When gaseous SiH2FCl (name: chlorofluorosilane) is calculated with ωB97X-D3(BJ), the Hirshfeld charge on Si is 0.43 e, the Hirshfeld charge q(H) per atom is -0.06 e, the Hirshfeld charge on F is -0.20 e and the Hirshfeld charge on Cl is -0.11 e.
We ran RPBE//rev-vdW-DF2 on the elementary step cyclo[C(CH2CH3)CH2CH2CH2CH]_ads → cyclo[C(CH2CH3)CH2CH2CHCH]_ads + H_ads at the Al-terminated RuAl(100) surface and found that its ETS − E(gas-phase reactant) is 1.11 eV.
We ran r²SCAN+rVV10 on a shorted capacitor of wurtzite AlN (0001) between Al(111) electrodes (8 cation planes thick, fcc Al strained to fit the film, abrupt single-domain model, polarized from bottom to top, with one N moved from the film's outermost layer into the electrode at the bottom interface, one per 58 Å², neutral cell, planes counted from the interface that the polarization points away from) (remark: not checked against measurements; an electrode reconstructed) and found that its DOS at the Fermi level in cation layer 7 is 0.0041 per eV per cation and its DOS at the Fermi level in cation layer 8 is 0.028 per eV per cation.
We ran scalar-relativistic r²SCAN on a neutral C atom interacting with a neutral Na atom in vacuum (energetically lowest electronic state obtained) and found that its HOMO eigenvalue at an interatomic distance of 1.3 Å is -3.16 eV, its HOMO eigenvalue at an interatomic distance of 1.4 Å is -3.48 eV, its HOMO eigenvalue at an interatomic distance of 1.5 Å is -3.59 eV, its HOMO eigenvalue at an interatomic distance of 1.6 Å is -3.75 eV, its HOMO eigenvalue at an interatomic distance of 1.8 Å is -4.02 eV and its HOMO eigenvalue at an interatomic distance of 2 Å is -3.97 eV.
We ran r2SCAN on the β-Ga2O3 (101) twin boundary (remark: from thin grains and few k-points, so it can be tenths of an eV off) and found that its calculated electronic band gap is 2.90 eV.
When Sn on Li's site in ferroelectric LiNbO3 in R3c (with the pure elements as reservoirs) is calculated with rev-vdW-DF2 with HSE06 band edges (remark: not checked against measurements), the E_form (EF at midgap) is 0.46 eV and the equilibrium charge state for a mid-gap Fermi level is 3 e.
When an In atom (neighbours O at 2.12, 2.13, 2.22, 2.27 and 2.44 Å; H at 1.88 Å; nearest metal In at 3.14 Å; 1.88 Å from the defect) at an O vacancy holding one H (charge +1; as H on metal; the missing O was bonded to 4 In; nearest metals In at 2.0 Å, In at 2.4 Å, In at 2.5 Å, In at 2.6 Å and In at 3.2 Å) in indium gallium oxide (amorphous, 3 In per 1 Ga) is calculated with r²SCAN ΔSCF (remark: not checked against measurements; a learned potential made the glass; without the cell's charged background, about 0.2 eV higher per unit of positive charge), the indium 3d core-level binding energy minus its mean value in the film without defects is 0.17 eV.
We ran r²SCAN-D4//ωB97X-D3(BJ) on gaseous SbH2(iPr) (name: dihydrido(isopropyl)antimony) (remark: not checked against measurements; the ion is at best metastable) and found that its adiabatic electron affinity (AEA) is -0.47 eV and its VDE (anion) is 0.60 eV.